Calculations on zinc imide [Cc] with derived from G0W0 with the Wannier-Mott model (from r2SCAN) yield a computed abs(E_g,opt − 3.1 eV) of 0.69 eV.

With derived from G0W0 with the Bethe-Salpeter equation (from r2SCAN), we obtain for CsNa2BP2 [I4/mmm] a computed abs(E_g,opt − 3.1 eV) of 0.10 eV.